At the rev-vdW-DF2 with HSE06 band edges level, Si_i in rhombohedral FOY (R-3m) (μi = μi(pure element) for every species) (remark: a lower state may be missing; the guest may have taken a host atom's site; an unsure finite-size correction; not checked against measurements) shows a formation energy with Fermi level in mid gap of 4.15 eV and a most stable charge with Fermi level in mid gap of 4 e.
According to PBEsol ΔSCF on r²SCAN geometries, Se on N's site in beta-Si3N4 (P63/m) (charge +1, on the N site with 3 Si at 1.73 to 1.74 Å, atom: N with 4 Si at 1.81 to 2.13 Å, 4.4 Å from the defect) (remark: such values missed their lab check) has a core-level N 1s binding-energy shift (relative to the same site in the perfect crystal) of 1.32 eV and a core-level N 1s binding-energy shift (relative to the mean over N's sites in the perfect crystal) of 1.42 eV.
At the ωB97M-V//r²SCAN+rVV10 level, the reaction O-H* + MoO2Cl2 → O-MoO2Cl* + HCl (first ligand exchange) on hydroxylated anatase TiO2(001), with 4.7 terminal OH per nm² (1.28 nm² cell) (remark: r2SCAN+rVV10 missed its lab check on barriers) shows a transition-state energy (relative to the separated reactants) of -0.33 eV and a reverse barrier (from the adsorbed products) of 0.24 eV.
At the DFT-HSE06 level, Cd_Zr in monoclinic O2Zr (remark: this charge state isn't settled) shows a distance from the Cd atom to its nearest neighbour, O (charge -2) of 2.18 Å and a displacement of the Cd atom from the lattice site (charge -2) of 0.07 Å.
At the CCSD(T)//ωB97X-D3(BJ) level, the gas-phase dissociation AlF3 → AlF2 + F (remark: not checked against measurements) shows a bond dissociation energy at 0 K of 6.69 eV.
At the ωB97M-V//ωB97X-D3(BJ) level, the gas-phase dissociation NiCp(allyl)⁻ → NiCp + allyl⁻ (remark: not checked against measurements) shows a dissociation energy at 0 K of 2.81 eV.
According to r²SCAN+rVV10//PBE0-D3(BJ), the gas-phase reaction cyclo[CH(CH2CH3)CH2CH2CH2CH2CH2] → cyclo[CH(CH2)CH2CH2CH2CH2CH2] + CH3 (remark: not checked against measurements) has a reaction enthalpy at 298 K of 336.8 kJ/mol.
At the rev-vdW-DF2 level, cyclo[C(C)CCCHCHCH](ads) → CCCHCHCHCC(ads) on Ru(10-15) (remark: this method missed its lab check) shows an activation barrier from the adsorbed reactant of 0.90 eV.
At the DFT-r2SCAN level, an O atom (bonded to 1 In and 2 Ga; 2.73 Å from the defect) at an O vacancy (charge +2; the missing O was bonded to 3 In and 1 Ga; nearest metals In at 2.0 Å, Ga at 2.2 Å, In at 2.4 Å, In at 2.8 Å and Zn at 3.5 Å) in low-density non-crystalline InGaZnO4 (mass density 4.75 g/cm³) (remark: such values missed their lab check; a learned potential made the glass) shows a quadrupole coupling C_Q of ¹⁷O of 4.05 MHz and a field-gradient asymmetry η of 0.45.
According to HISS, hydrogen interstitial (H_i) in a-In-Ga-Zn-O with In:Ga:Zn = 3:1:2 (Δμ = 0 relative to ½H2, EF = CBM, sample 6 with 168 atoms) (remark: a learned potential made the glass; not checked against measurements) has a formation energy at the most stable site (charge +1) of -0.62 eV and a formation energy at the most stable site (charge -1, counting only the hydride at -1) of 0.46 eV.
At the HSE06 (partly with r²SCAN force constants) + T-matrix and Boltzmann transport level, As_N in wurtzite AlN (P63mc) (q = +2, S = 2/2, n_def = 1×10²⁰ cm⁻³, without phonon–carrier scattering, orientational average) (remark: the same calculation in r2SCAN missed its lab check on dopants that give free carriers; the defect's scattering is probably a little low; leaves out scattering by the defect's spin or reorientation; rough, as its electronic state depends on the k-points) shows a reduction of the lattice thermal conductivity at 300 K of 76 % and an added thermal resistivity at 300 K of 9.4 m K/kW.
According to HISS, an O vacancy holding one H in amorphous In-Ga-Zn oxide (In:Ga:Zn = 2:3:1) (mean over sites) (remark: a learned potential made the glass; not checked against measurements; leaves out levels buried in the valence band, so may be too shallow; some of its traps are shallow in r2SCAN, and may ionise in a larger cell) has a filled Kohn-Sham defect level relative to the conduction band minimum (charge -1) of -1.64 eV.
According to transition-state theory on r²SCAN+rVV10, one Ne atom in amorphous hydrogenated silicon carbonitride (a-SiCN:H) containing 21 at.% hydrogen (Si46N32C26H28 model) (bottleneck ring of one model cell (6 Si, 3 C, 3 N), center-to-nearest-atom distance 0.69 Å in the undisturbed glass, minimum contact distance 2.15 Å (Ne···H)) (remark: not checked against measurements; the glass is a bond-switching model; bonds of the glass change; uncertain by an order of magnitude or more; a real film may be far more permeable) has a log10 of the permeability in mol/(m s Pa) (that cell's, dilute gas, 25 °C) of -43.6, a log10 of the permeability in mol/(m s Pa) (that cell's, dilute gas, 200 °C) of -32.7 and a log10 of the permeability in mol/(m s Pa) (that cell's, dilute gas, 400 °C) of -27.1.
At the ωB97M-V//ωB97X-D3(BJ) level, bond scission in a free MoCl2(CO)2 molecule to form MoCl2(CO) and CO (remark: not checked against measurements; a ground state's spin is unsure) shows a bond dissociation energy at 0 K of 1.56 eV.
According to r²SCAN+rVV10, antipolar orthorhombic (Pbca) HfO2 with Ce on 6.25% of the cation sites (clamped to the polar phase's (001) plane at -3% biaxial strain, in its own lowest orientation, one quasi-random Hf30Ce2O64 cell) has a volume per cation site of 32.95 Å³ and a mean in-plane stress (positive if tensile) of -4.1 GPa.
At the DFT-HSE06 level, the Ag_Si–H_i center in diamond cubic Si (overall spin moment 1 μB when the defect charge is -1, 0 μB when it is -2) (remark: one charge would lose its carrier to a band; this level is far from its measurements; such energies were too low in their lab check) shows a vertical photoionization energy (electron release from charge -2) of 0.11 eV and a vertical emission energy if radiative (hole capture at charge -2) of 1.03 eV.
According to rev-vdW-DF2//r²SCAN+rVV10, trichloro(cyclopentadienyl)hafnium adsorbed on amorphous Ta2O5 surface with an OH density of 4.7 nm⁻² (surface cell area 1.27 nm²) (remark: not checked against measurements; includes a surface proton's move; one patch of a glass that a learned potential made; the slab has a lower form) has a molecular adsorption energy (negative if bound) of -1.81 eV.
According to DFT-r2SCAN, W on Si's site in 3C-SiC (F-43m) (in its lowest form at each charge) (remark: not checked against measurements) has a relaxation volume (charge 0) of 8.0 Å³, a slope of the formation energy with tensile biaxial strain in the (001) plane (charge 0) of -153 meV/% and a slope of the formation energy with tensile strain under uniaxial stress along [110] (charge 0) of -81 meV/%.
At the r²SCAN+SOC + Boltzmann transport with a constant mean free path level, HfSn2 (P6222) (r2SCAN structure) (remark: the same calculation in r2SCAN missed its lab check; the mean Hall coefficient's sign depends on the scattering that is assumed) shows an ordinary weak-field Hall coefficient at 295 K (negative if electron-like) (field along a) of 1.00 ×10⁻¹⁰ m³/C, an ordinary weak-field Hall coefficient at 295 K (negative if electron-like) (field along c) of 0.967 ×10⁻¹⁰ m³/C and an ordinary weak-field Hall coefficient at 295 K (negative if electron-like) (averaged over directions) of 0.991 ×10⁻¹⁰ m³/C.
At the HSE06 on r²SCAN geometries level, an additional molybdenum atom in the amorphous SiO2 matrix (in charge state +1, mean value across supercells) (remark: the same calculation in r2SCAN missed its lab check; a learned potential made the glass) shows a barrier to migrate 10 Å from its lowest site of 1.09 eV.
At the DFT-r2SCAN level, an O atom (bonded to 4 In; to 3 In without the defect; 3.41 Å from the defect) at interstitial H (charge +1; as a hydroxyl; nearest metals In at 2.6 Å, In at 2.8 Å, In at 2.9 Å, In at 3.2 Å and In at 3.3 Å) in In2O3 in the amorphous phase (remark: not checked against measurements; a learned potential made the glass; without the cell's charged background, about 0.2 eV higher per unit of positive charge; with the core hole its sign may differ) shows an initial-state O 1s binding-energy shift (relative to its element's mean in the defect-free film) of 0.30 eV and an initial-state O 1s binding-energy shift (relative to the same atom without the defect) of 0.19 eV.
According to RPBE, LiTaO3 (R3c) (LiNbO3-type structure, in uniaxial strain normal to (10-10), lateral lattice held) (remark: not checked against measurements) has an ideal strength in uniaxial strain (first peak of the true stress) of 6.82 GPa and an engineering tensile strain at the peak stress of 6.0 %.
According to LAK on r²SCAN geometries, a Ga atom (bonded to 4 O; 2.75 Å from the defect) at interstitial H (charge +1; as a hydroxyl; nearest metals Ga at 2.4 Å, Zn at 2.6 Å, In at 2.6 Å, Ga at 2.7 Å and Zn at 2.9 Å) in amorphous In-Ga-Zn oxide (In:Ga:Zn = 1:3:2) (remark: such values missed their lab check; a learned potential made the glass) has a quadrupole coupling C_Q of ⁷¹Ga of 18.8 MHz.
At the ωB97M(2)//PBE0-D3(BJ) level, the gas-phase reaction BMe2(NH2) → BMe2 + NH2 (remark: not checked against measurements) shows a bond dissociation enthalpy at 298 K of 576.0 kJ/mol.